Calculated properties

Crystal; Case; Theory; Remark; Binding energy (positive if bound) relative to interstitial F 8.8 Å into the Si0.5Ge0.5 (Fermi level at the VBM of Si0.5Ge0.5) [eV]; Binding energy (positive if bound) relative to interstitial F 8.8 Å into the Si0.5Ge0.5 (Fermi level at mid-gap of Si0.5Ge0.5) [eV]; Binding energy (positive if bound) relative to interstitial F 8.8 Å into the Si0.5Ge0.5 (Fermi level at the CBM of Si0.5Ge0.5) [eV]
Si_2Ge≡Ge• dangling bond with added F, near the SiO2/relaxed Si0.5Ge0.5(001) interface; distance from interface 2 into the Si0.5Ge0.5: 0.6 Å; HSE06; "one site in one model; the site was built around H, so may be tight; a lower structure may be missing; not checked against measurements"; 1.49; 1.95; 1.08